Simulation summary

Si–O bond cleavage in SiF3-OGe(OH)3 (a cluster model of SiGe oxide) by aqueous HF2⁻, 3 further explicit waters, etchant at 1 mol/L, associative path
functional: ωB97M-V/SMD//B3LYP-D4
remark: this method missed its lab check
electronic energy of the reactant complex relative to the isolated reactants: -59.7 kJ/mol
electronic energy of adduct IM1 with respect to the separated reactants: -102.3 kJ/mol
electronic energy of the second transition state relative to the separated reactants (Si-F forms and 4 H transfers): -85.7 kJ/mol
INT2 (adduct) electronic energy relative to infinitely separated reactants: -140.1 kJ/mol
relative electronic energy of TS3 (Si-O scission, separated reactants set to zero): -111.5 kJ/mol
electronic energy of the exit-channel complex relative to the separated-reactant asymptote: -144.8 kJ/mol

the aqueous cleavage of the Ge-Ge bond of Ge(OH)3-GeH3 (a cluster model of germanium) by HF, 3 further explicit waters, etchant at 1 mol/L, associative path
functional: ωB97M-V/SMD//B3LYP-D4
remark: this method missed its lab check
electronic energy of the reactant complex relative to the isolated reactants: -33.8 kJ/mol
Eel(TS1) − Eel(separated reactants) for Ge–F bond formation with H transfer: -15.0 kJ/mol
electronic energy of adduct IM1 with respect to the separated reactants: -20.4 kJ/mol
second-transition-state electronic energy ΔE measured from the isolated reactants (Ge–Ge bond scission): 98.4 kJ/mol
ΔE_elec of INT2 (bond broken, new group on the center) vs. separated reactants: 93.5 kJ/mol
relative electronic energy of TS3 (H transfer, separated reactants set to zero): 96.0 kJ/mol